DFT results

At the HISS level, near-interfacial O_i defect in an a-Hf₀.₅Zr₀.₅O₂/a-SiO₂ stack (1.2 Å from interface 1 in a-Hf₀.₅Zr₀.₅O₂, bonded to 3 Zr for q = +1 and to 3 Zr for q = -2) (remark: one site in one model; the glass itself may hold the carrier; includes a wider rearrangement of the stack; the defect moves or rebonds away from this site; not converged with the cell's size; the same calculation in HSE06 missed its lab check) shows a (+1/0) charge transition level above the VBM of amorphous Hf₀.₅Zr₀.₅O₂ of 0.56 eV.